Calculated properties

| formula | space group | system | expt. | theory | calculated minimum direct energy gap [eV] |
|---|---|---|---|---|---|
| BaCaBO3F | P-6 | - | - | HSE06 | 5.080 |
| AlGa$_5$N$_6$ | Cmmm | - | - | HSE06 | 2.775 |
| chalcopyrite AgAlTe$_2$ | - | at p = 8 GPa | AgAlTe2 (chalcopyrite, I-42d) at ambient pressure: band gap 2.2 eV | PBEsol | 1.483 |
| SnGeO4 | I-4m2 | -1.6% biaxial strain in the (001) plane | - | evGW@r2SCAN | 4.831 |